DFT results

Formula  System  Method  Remark  Result
gaseous OsO3F2  name: difluorotrioxoosmium  ωB97M-V//ωB97X-D3(BJ)  spin-contaminated  cation energy change on optimisation from the neutral molecule's geometry -1.01 eV
gaseous ZnMe(GeH3)  name: (germyl)(methyl)zinc  ωB97M-V//ωB97X-D3(BJ)  -  cation energy change on optimisation from the neutral molecule's geometry -0.51 eV
gaseous ZrCl2(OiPr)  name: dichloro(isopropoxo)zirconium  ωB97M-V//ωB97X-D3(BJ)  -  cation energy change on optimisation from the neutral molecule's geometry -0.27 eV; E(anion//anion) − E(anion//neutral) -0.08 eV
gaseous FNO  name: nitrosyl fluoride  ωB97M-V//ωB97X-D3(BJ)  -  energy change of the cation on relaxation from the neutral geometry (cation consists of weakly bound fragments) -1.13 eV; change in the anion's energy on relaxing from the neutral's geometry (the anion is much stretched) -0.86 eV